Computed values

Ti2ZrTe6 (P-31m) by r2SCAN => calculated band-gap energy 0.00 eV
YSnSe2O (P4/nmm), neutral Se-on-Sn antisite, 30-atom cell by r²SCAN+D3(BJ) => avg. 1NN radial relaxation around the defect (+ outward, − inward) -0.019 angstrom, greatest distance moved by any host atom 0.155 angstrom
Sn2AsTe (P-3m1), P substituting for Te (site 2 of 2), 1 in 9 by LDA => electronic DOS in a window of about ±0.4 eV centered on the Fermi energy 0.469 states/eV per atom
Bi2Y6Sb3Te (C2/m) by r2SCAN => electronic DOS in a window of about ±0.4 eV centered on the Fermi energy 0.210 states/eV per atom
Cu5Pt2Mn (Pbam) by BEEF-vdW => electronic DOS in a window of about ±0.4 eV centered on the Fermi energy 0.335 states/eV per atom, maximum site-projected spin moment 3.761 Bohr magnetons
(1 0 0) CrNa3O4 surface (I-42m), 5.0 Å thick film by r²SCAN+rVV10 => net spin moment 0.12 Bohr magnetons per atom
ZrSnGeSiO8 (Pm) by rigid-ion Morse (force field) => V/N 10.6 Å3/atom
PdTi4S8 (C2/m), phosphorus at the sulfur position (P_{S}) (site 1 of 3), substituted fraction x = 1/16 by TM (remark: doubtful: it includes the strain energy of another functional's geometry) => substitution energy E_sub 1.49 eV
ZnSn2PbSe3S (P1) by HSE06 (remark: doubtful: it includes the strain energy of another functional's geometry) => PbSn2ZnS4–PbSn2ZnSe4 mixing energy (Cm endmembers as reference) 5.014 meV/atom
Cs2TeCl4I2 (I4/mmm) by LDA (remark: doubtful: it includes the strain energy of another functional's geometry) => ΔHf -1.36 eV/atom
(10-10) Zn4Sc3Si2 surface (P-62m), 5.6 Å thick film by PBEsol => workfunction 3.49 eV
(10-10) BaO surface (P63/mmc), 3.9 Å thick film by r²SCAN+D3(BJ)-ATM => IP 3.08 eV [measured: BaO (Fm-3m): ionisation energy 5 eV (photoemission threshold)]